Calculated properties

With PBE0-D3(BJ), we obtain for the gas-phase reaction WCl2(OiPr)4 → WCl2(OiPr)3 + OiPr a W-L bond length in the reactant (L = leaving ligand, bound through O) of 1.848 Å, a Σ(Wiberg-Mayer bond orders) to the leaving ligand of 1.01, a relaxed bond stiffness (inverse compliance) of the bond being cleaved of 412 N/m, a Q<sub>Bader</sub>(L), L = leaving ligand, reactant geometry of -0.46 e and a D<sub>e</sub> to unrelaxed fragments of 445 kJ/mol.